Calculated properties

r²SCAN run on triclinic Mo1 V2 W4 (P1, no. 1) finished: formation energy = -0.09 eV per atom
r2SCAN+rVV10 run on tetragonal Br1 Te2 Tl5 (I4/mcm, no. 140) finished: gap slope with pressure = -161 meV/GPa, calculated gap slope with log volume = 4.08 eV, calculated least direct gap slope with log volume = 4.08 eV, hydrostatic bulk modulus = 25.3 GPa
r²SCAN run on hexagonal Hf2 Ni3 Si1 (P63/mmc, no. 194) finished: nearest neighbours (Ni–Si) = 2.41 Å, nearest neighbours (Hf–Ni) = 2.75 Å
r2SCAN+rVV10 run on triclinic C11H16Cu3N6OS3 (P-1, no. 2) finished: field gradient Vzz (O) = 19.2 ×10²¹ V/m², field gradient's asymmetry (O) = 0.23, quadrupole coupling size (O) = 11.9 MHz, highest NQR line (O) = 3.53 MHz
r²SCAN run on tetragonal Ir2 Sc1 Zn1 (P4/mmm, no. 123) finished: reflectance (450 nm) = 47 %, reflectance (550 nm) = 53 %, reflectance (633 nm) = 55 %, reflectance (650 nm) = 54 %
r²SCAN run on Cu2HgSnTeS3 (Cm) finished: wavelength (dip in reflectance) = 430 nm, reflectance (dip in reflectance) = 27 %
r²SCAN run on Ba3Mg2Ga2 (Pbcm) finished: states at the Fermi level per eV per atom of its element (Ba 5d) = 0.43, states at the Fermi level per eV per atom of its element (Ga 4s) = 0.010, states at the Fermi level per eV per atom of its element (Ga 4p) = 0.46
r2SCAN+U run on rhombohedral Ir1 Mg1 Ni2 O6 (R3, no. 146) finished: shear modulus = 83.2 GPa, Young's modulus = 215 GPa, Poisson ratio = 0.29, density = 7.01 g/cm³, hydrostatic bulk modulus = 170 GPa, universal anisotropy index = 0.06
r²SCAN run on Ti3Mn3Ge2Si (P-62m) finished: unscreened plasma energy of free electrons = 2.18 eV, least unscreened plasma energy over polarisations = 1.50 eV, lowest plasmon = 18.52 eV, plasmonic quality −ε1/ε2 at 633 nm = 0.00, sunlight absorbed by an opaque piece = 46 %, daylight through a 10 nm film = 27 %
r²SCAN run on tetragonal Mg1 Ru5 Sc4 (P4/mmm, no. 123) finished: states at the Fermi level = 0.91 per eV per atom
r2SCAN+rVV10 run on monoclinic C6H12CaO12Zn (C2/c, no. 15) finished: electron mass (along a) = 1.1 m_e, electron mass (along b) = 1.5 m_e, electron mass (normal to the ab plane) = 3.2 m_e
r2SCAN+rVV10 run on monoclinic K1 Pu2 Se6 Tl3 (C2/m, no. 12) finished: electrons per atom (filled shells, Pu 5f) = 5.1, band centre from the valence band top (filled shells, Pu 5f) = -1.48 eV, electrons per atom (filled shells, Se 4p) = 4.5, band centre from the valence band top (filled shells, Se 4p) = -2.11 eV
r²SCAN run on monoclinic Gd1 O6 Pb2 Ta1 (C2/m, no. 12) finished: energy above hull = 69 meV/atom, cohesive energy = 6.00 eV/atom, density = 9.61 g/cm³, formation energy with spin-orbit coupling = -2.471 eV/atom
r2SCAN+rVV10 run on orthorhombic Au1 Sr1 Te3 Y1 (Pnma, no. 62) finished: electrons per atom (filled shells, Y 4d) = 1.9, electrons per atom (filled shells, Au 5d) = 9.8, band centre from the valence band top (filled shells, Au 5d) = -4.24 eV, electrons per atom (filled shells, Te 5s) = 1.8, band centre from the valence band top (filled shells, Te 5s) = -11.17 eV, electrons per atom (filled shells, Te 5p) = 4.8
r²SCAN run on Hf2VAl (P4/mmm) finished: plasma frequency = 3.21 eV, rms Fermi velocity = 4.03 ×10⁵ m/s, resistivity times mean free path = 21.1 ×10⁻¹⁶ Ω m², lowest plasma frequency = 2.89 eV, highest plasma frequency = 3.35 eV, resistivity times mean free path along best axis = 19.6 ×10⁻¹⁶ Ω m²
r²SCAN run on tetragonal Cu1 Sn1 V2 (P4/mmm, no. 123) finished: bulk modulus = 120 GPa
r2SCAN+U+rVV10 run on trigonal Cl6 Pb1 Tl1 V1 (P312, no. 149) finished: hole mass (in the ab plane) = 3.1 m_e, hole mass (along c) = 2.1 m_e
r²SCAN run on monoclinic Ag4 Ga2 Zn5 (P2/m, no. 10) finished: shear modulus = 29.8 GPa, Young's modulus = 80.6 GPa, Poisson ratio = 0.35, density = 8.56 g/cm³, hydrostatic bulk modulus = 90.7 GPa, universal anisotropy index = 0.80
r²SCAN run on hexagonal N2 S1 Zn1 Zr4 (P-6m2, no. 187) finished: wavelength (dip in reflectance) = 400 nm, reflectance (dip in reflectance) = 46 %
r²SCAN run on orthorhombic Sn1 Ti4 Zn1 (Pmmn, no. 59) finished: states at the Fermi level per eV per atom of its element (Ti 3d) = 0.51, states at the Fermi level per eV per atom of its element (Zn 3d) = 0.010, states at the Fermi level per eV per atom of its element (Sn 5s) = 0.004, states at the Fermi level per eV per atom of its element (Sn 5p) = 0.052
r²SCAN run on La2PdPt (P21/m) finished: calculated band gap with spin-orbit coupling = 0.00 eV
r²SCAN run on Ca6Mg23 (Fm-3m) finished: bulk modulus = 33 GPa
r2SCAN+rVV10 run on monoclinic C18H10F8N2O2 (C2/c, no. 15) finished: nearest neighbours (C–H) = 1.09 Å, nearest neighbours (C–O) = 1.23 Å, nearest neighbours (C–F) = 1.33 Å, nearest neighbours (C–N) = 1.35 Å, nearest neighbours (C–C) = 1.38 Å
r²SCAN run on hexagonal C3 Ga1 Nb2 Ti2 (P63/mmc, no. 194) finished: absorption of a small sphere in water (400 to 700 nm) = 14 μm²/μm³, absorption of a small sphere in water (700 to 1350 nm) = 3.8 μm²/μm³